r2SCAN ΔSCF on r2SCAN+rVV10 geometries run on adsorbate-free W (110) facet, Cl atom (in Cl2MoO; bonded to Mo, and to W of the surface) of the adsorbed product of the step MoO2Cl2 → MoOCl2* + O*, θ = 0.88 nm⁻² (remark: not checked against measurements; the product may have lower forms) finished: Cl 2p3/2 BE shift (after adding the work function of the surface without adsorbates, reference: Cl attached to Mo in MoO2Cl2 vapor) = -3.02 eV, initial-state contribution to the chlorine 2p3/2 chemical shift from chlorine bonded to molybdenum in MoO2Cl2 vapour, corrected by adding the adsorbate-free substrate's work function = -0.35 eV, Cl 2p3/2 BE shift due to final-state effects, referenced to Cl bound to Mo in MoO2Cl2 vapor (WF of the adsorbate-free surface added to the BE) = -2.67 eV
harmonic transition-state theory on rev-vdW-DF2 run on the reaction H2O* + Cl* → HCl* + OH* on Cu(111) (remark: this method missed its lab check on barriers) finished: log10 of the forward rate constant in s⁻¹ at 200 °C, per site at unit coverages = 1.5, log10 of the forward rate constant in s⁻¹ at 300 °C, per site at unit coverages = 3.5, log10 of the forward rate constant in s⁻¹ at 400 °C, per site at unit coverages = 4.8, log10 of the reverse rate coefficient in s⁻¹ per surface site at 300 °C, for unit coverages of the reacting species = 12.3
r2SCAN+rVV10 run on tetragonal (P42/nmc) HfO2 with Ni on 6.25% of the cation sites and compensating vacancies on 3.12% of the O sites, stress-free, one quasi-random Hf30Ni2O62 cell (remark: the tetragonal cell is distorted, and is tetragonal only on average) finished: ECN(Ni) = 5.0, average bond length of Ni = 2.035 Å, ECN(Hf) = 6.7, average bond length of Hf = 2.132 Å, ECN(O) = 3.4, average bond length of O = 2.127 Å
transition-state theory on rev-vdW-DF2//r2SCAN+rVV10 run on non-crystalline SiO2 with 4.1 surface OH groups per square nanometer, reaction O-H* + MoCl5 → O-MoCl4* + HCl at a full inhibitor layer of butyl(dimethylamino)dimethylsilane (bound by SiMe2(nBu)(NMe2) + H* → SiC6H15* + C2H7N; 2.1 per nm²), less one molecule per cell,, 10 Pa gas pressure, 1.45 nm² cell (remark: not checked against measurements; one patch of a glass that a learned potential made; the slab has a lower form; with estimated vibrations) finished: lg(r_net / s⁻¹) per site, competing pathways excluded, T = 250 °C = -1.8, lg(r_net / s⁻¹) per site, competing pathways excluded, T = 400 °C = -1.6, lg(r_net / s⁻¹) per site, competing pathways excluded, T = 550 °C = -1.5
B2GP-PLYP-D3(BJ)//ωB97X-D3(BJ) run on gas-phase dissociation Si(OH)(OEt)2 → Si(OEt)2 + OH (remark: not checked against measurements) finished: D_0 = 3.37 eV
PBEsol ΔSCF on r2SCAN+rVV10 geometries run on InGaZnO4 (amorphous, bare surface), C atom (in C5H5Mg; bonded to H, 2 C and Mg; one of 3 alike) of reacted MgCp2 (split into C5H5Mg (on O and Zn) and C5H5 (on In)), θ = 0.86 nm⁻² (remark: not checked against measurements; one small patch, and a learned potential made the glass; other products may be lower) finished: C 1s core-level shift with respect to C bound to H, 2 C and Mg in gas-phase magnesocene = 0.06 eV
ωB97X-D3(BJ) run on gaseous Si(vinyl)3, name: trivinylsilicon finished: charge on the Si atom from Hirshfeld population analysis (HPA) = 0.29 e, Hirshfeld charge on each vinyl ligand = -0.09 e, Hirshfeld spin density on Si = 0.61, Hirshfeld spin population on each vinyl ligand = 0.13
transition-state theory on optB88-vdW//r2SCAN+rVV10 run on model Ru native oxide: disordered RuO2 overlayer on Ru(0001), 3.8 OH per nm², reaction O-H* + MoOCl4 → O-MoOCl3* + HCl, 10 Pa gas pressure, 1.57 nm² cell (remark: r2SCAN+rVV10 missed its lab check on sticking probabilities; its electronic state is in doubt; one patch of a glass that a learned potential made; other bonds change too; with estimated vibrations) finished: log kb (base 10, backward reaction, s⁻¹) at 250 °C = 8.2, log10 of the reaction probability per surface collision at 250 °C = 0.0
r2SCAN+rVV10 run on free-standing HfO2 slab (parent phase: monoclinic P21/c, orientation: (111), cation layers: 2), 49 Å² surface cell, 4 × (one O swapped for 2 F) on each of the top and bottom faces (remark: not checked against measurements; it may have no barrier to the lower form; only metastable) finished: mean surface M–(μ_3-O) bond distance = 2.07 Å, average net atomic charge (Bader) of surface oxygen with 3 cation neighbors = -1.28 e, mean surface M–(μ_4-O) bond distance = 2.21 Å, average net atomic charge (Bader) of surface oxygen with 4 cation neighbors = -1.34 e
scalar-relativistic r2SCAN run on an isolated pair of neutral He and Ir atoms, lowest electronic state found, spin-unrestricted (remark: spin-contaminated, so the true ground state's may differ) finished: number of unpaired electrons (nα − nβ) at r = 1.6 Å = 1
LAK on r2SCAN geometries run on a-InGaZnO (In:Ga:Zn = 3:1:2), In atom (bonded to 6 O; 3.93 Å from the defect) at an O vacancy holding one H (charge -1; as H on metal; the missing O was bonded to 2 In and 1 Ga; nearest metals Ga at 1.8 Å, In at 2.2 Å, In at 2.4 Å, Ga at 3.4 Å and Zn at 3.5 Å) (remark: such values missed their lab check, which had only other elements; a learned potential made the glass; it may ionize in a larger cell; metals trap two of the electrons, and in HSE06 such forms are almost never as stable as charge +1; the sign means little, as η is near 1) finished: C_Q(¹¹⁵In) = -255 MHz
RPBE at r2SCAN's lattice run on wurtzite gallium mononitride, interstitial N (N_{i}), q = -1, point group Cs finished: N–N bond length at the defect = 1.446 Å
GGA-PBEsol run on zincblende aluminium arsenide, Li-on-Al substitution (LiAl), charge state -2 finished: on-site IFC of Li (isotropic) = 4.2 eV/Å²
HSE06 hybrid DFT run on diamond cubic elemental silicon [Fd-3m], substitutional Cd dopant (CdSi), global-minimum configuration found for each charge state finished: CTL (-1/-2) referenced to the valence band edge, cell volume changed hydrostatically by -1.5% = 0.814 eV, CTL (-1/-2) referenced to the valence band edge, cell volume changed hydrostatically by +1.5% = 0.819 eV, ε(-1/-2) − E_VBM at -2% (001) biaxial strain, lowest-energy orientation = 0.789 eV, ε(-1/-2) − E_VBM at +2% (001) biaxial strain, lowest-energy orientation = 0.728 eV, defect level E(-1/-2) − Ev in the most stable orientation, uniaxially stressed along [110] to -1% strain = 0.791 eV, defect level E(-1/-2) − Ev in the most stable orientation, uniaxially stressed along [110] to +1% strain = 0.804 eV
r2SCAN ΔSCF on r2SCAN+rVV10 geometries run on amorphous Al2O3 with 7.2 OH per nm², surface O atom (bonded to 2 H; accepting 2 H bonds from O, donating an H bond to O; 0.5 Å above the adsorbate-free surface's top heavy atom) beside reacted MeCHO (bonded to the surface, from which H2O came loose), coverage 0.90 per nm² (remark: one small patch, and a learned potential made the glass; the surface is metastable, as it has a lower form; other products may be lower) finished: O 1s core-level binding energy (CLBE, from the surface's pre-adsorption vacuum level, aligned to one measured peak) = 538.30 eV, O 1s binding energy shift relative to the substrate peak = 2.27 eV, O 1s BE shift from the substrate line (initial-state part only) = 0.89 eV, final-state contribution to the O 1s core-level shift relative to the substrate peak = 1.38 eV
r2SCAN meta-GGA run on amorphous In-Ga-Zn oxide (In:Ga:Zn = 2:1:1), In atom (neighbours O at 2.03, 2.11, 2.13 and 2.38 Å; nearest metal In at 3.14 Å; 1.42 Å from the defect) with the most spin in its sphere at an O vacancy (charge +1; the missing O was bonded to 3 In and 1 Zn; nearest metals In at 1.4 Å, In at 2.5 Å, In at 2.6 Å, Zn at 2.6 Å and Zn at 3.6 Å) (remark: a learned potential made the glass; it may ionize in a larger cell; this form is never the stable one in HSE06) finished: s-like net spin within the atom's PAW radius = 0.119 electrons, spin-up minus spin-down p occupancy of the atom's PAW sphere = 0.047 electrons, d-projected spin population within the atomic PAW sphere = 0.001 electrons
CCSD(T)//ωB97X-D3(BJ) run on dissociative (e,2e) reaction of gas-phase WSF2 leading to neutral WF2 and the S⁺ ion (remark: not checked against measurements; a ground state's spin is unsure) finished: 0 K thermochemical limit for the reaction = 15.60 eV
RPBE//rev-vdW-DF2 run on SiHCl on tetragonal WSi2(112) with Si termination (remark: the same calculation in rev-vdW-DF2 missed its lab check) finished: formation energy relative to SiH4(g), HCl(g) and H2(g) = -0.93 eV
r2SCAN+rVV10 run on native oxide of molybdenum, modeled as amorphous MoO3 with 4.1 OH per nm², reaction Hf(NMe2)4 → Hf(NMe2)3* + NMe2* (Hf(NMe2)4 = tetrakis(dimethylamido)hafnium), 1.46 nm² surface unit cell (remark: this method missed its lab check on barriers; from a constrained structure, not a true saddle; one patch of a glass that a learned potential made) finished: apparent barrier (transition state vs. separated reactants) = -1.26 eV
harmonic transition-state theory on optB88-vdW//rev-vdW-DF2 run on iodine transfer from adsorbed SiCl3I to the Si-terminated HfSi(210) surface (b < c < a setting) to form adsorbed SiCl3 (remark: the same calculation in rev-vdW-DF2 missed its lab check on barriers; the barrier may be too low, as DFT didn't follow the whole path; it probably has a faster way to split) finished: log10 of the reverse rate coefficient in s⁻¹ per surface site at 300 °C, for unit coverages of the reacting species = 2.4, log10 of the reaction probability per incident gas molecule at 300 °C = 0.0
PBE0-D3(BJ)//ωB97X-D3(BJ) run on gaseous SnMe2(NH2), name: amidodimethyltin (remark: not checked against measurements) finished: vertical ionisation energy (VIE) = 7.04 eV, adiabatic IP = 6.19 eV, vertical electron affinity (VEA) = 0.88 eV, adiabatic electron affinity = 1.52 eV, anion vertical electron detachment energy (VEDE) = 2.09 eV
RPBE-D3//r2SCAN+rVV10 run on MeSH adsorbed on 4H-SiC(0001), with one OH on each top Si atom, 1.02 intact molecules per nm² (remark: not checked against measurements; an idealized termination) finished: adsorbate binding energy Eb (more negative = stronger binding) = -0.27 eV
harmonic transition-state theory on rev-vdW-DF2 run on the reaction CH2OH* → CHOH* + H* on Al-terminated γ-TiAl(110) (remark: this method missed its lab check on barriers) finished: log10 of the forward rate coefficient in s⁻¹ at 200 °C = 5.1, log10 of the forward rate coefficient in s⁻¹ at 300 °C = 6.4, log10 of the forward rate coefficient in s⁻¹ at 400 °C = 7.4, log10 of the reverse rate coefficient in s⁻¹ per surface site at 300 °C, for unit coverages of the reacting species = 4.3
r2SCAN+rVV10//rev-vdW-DF2 run on Al(iPr-amd)(CH3)2* → Al(CH3)2* + iPr-amd* on Al/Co-terminated CoAl(110), iPr-amd: N,N'-diisopropylacetamidinate (remark: this method puts whole depositions too far uphill; the slab's lower magnetic state isn't used) finished: reaction energy E_rxn, non-interacting separate adsorbates = -0.28 eV